Computed values

MgO (101̄0) surface (P6₃mc), d_slab = 11.3 Å by GGA-PBEsol → valence band maximum below the vacuum level 5.1 eV [measured: MgO (Fm-3m): ionisation energy = 6.7 eV (MIES)]
PbSbO2I (Cmcm), (100) surface, 8.6 Å film by LDA → valence band maximum below the vacuum level 6.0 eV
Zn₂HgS₃ (112̄0) surface (P3m1), d_slab = 9.7 Å by HSE → valence band maximum below the vacuum level 6.4 eV
PbY₂Te₄ (001) surface (C2/m), d_slab = 13.6 Å by HSE12+SOC → valence band maximum below the vacuum level 5.9 eV
Hf3Zr2S8Te2, sheet by HSE → valence band maximum below the vacuum level 5.5 eV
Na2CrF4 (P21/c), (010) surface, 9.4 Å film by r²SCAN → valence band maximum below the vacuum level 2.9 eV
PbCdSTe (R3m), (11-20) surface, 8.4 Å film by AM05 → valence band maximum below the vacuum level 4.8 eV
CuLiNaF₆ (112̄0) surface (P312), d_slab = 5.0 Å by r²SCAN+D3(BJ)-ATM → valence band maximum below the vacuum level 8.9 eV
Cd₃S₂Se (010) surface (Cc), d_slab = 7.3 Å by BLYP+D3 → valence band maximum below the vacuum level 5.6 eV
Ag2PdF4 (P21/c), (010) surface, 4.4 Å film by GGA-PBEsol → valence band maximum below the vacuum level 6.6 eV
KTlI2 (R-3m), (11-20) surface, 9.8 Å film by r²SCAN → valence band maximum below the vacuum level 5.5 eV
NbS₃-I (P1̄), 2D form, 2-layer-thick film by vdW-DF-cx → valence band maximum below the vacuum level 4.8 eV
ordered Cd₀.₂₅Hg₀.₅Zn₀.₂₅S (112̄0) surface (P3m1), d_slab = 8.1 Å by r²SCAN+rVV10 → valence band maximum below the vacuum level 6.1 eV
Zr₃S₂Se₄, neutral selenium vacancy (site 2 of 2) in a sheet, simulation box of 27 atoms by HISS → valence band maximum below the vacuum level 5.0 eV
chalcopyrite CdSiP₂ (110) surface, d_slab = 6.0 Å by r²SCAN → valence band maximum below the vacuum level 5.5 eV
RbCs₂I₃ (100) surface (Immm), d_slab = 8.0 Å by HSE12s → valence band maximum below the vacuum level 5.7 eV